{"compound": "MoSeTe", "space_group": "P-6m2", "method": "HSE06@PBE", "theoretical smallest direct gap [eV]": 1.142}